Calculated properties

MACE-MPA-0 (machine-learned potential) run on ZrTiSe2S2 (Cmmm) (remark: doubtful: the cell and its end members may not have kept one structure) finished: ΔH_mix relative to ZrTiS4 (Cmmm) and ZrTiSe4 (Cmmm) = 7.922 meV atom⁻¹